La3Y2LuO9 [P3m1]; DFT (PBEsol); conduction-band effective mass: 2.06 m_e
Eu2Zn7Al [P-4m2], +2% uniaxial strain along [110], other dimensions held; MACE-MPA-0 (machine-learned potential); strain energy per atom: 1.884 meV/atom; axial stress under uniaxial loading (tensile positive): 1.476 GPa
CaPbC2O6 [R-3]; DFT (r2SCAN); formation energy: -1.98 eV/atom
WFeRu6 [P4/mmm], sheared by +3.38% between the [001] and [110] axes; hybrid DFT (HSE06) (remark: not the ground state); magnetic moment per atom: 0.00 Bohr magnetons per atom